- HfZr2Ni2 (C2/m): r2SCAN formation energy -0.35 eV/atom
- BaCuGa (P213): r2SCAN formation energy -0.34 eV/atom
- Ta3V3C (Fd-3m): r2SCAN formation energy -0.35 eV/atom
- CuAu2Zn (Fm-3m): r2SCAN formation energy -0.15 eV/atom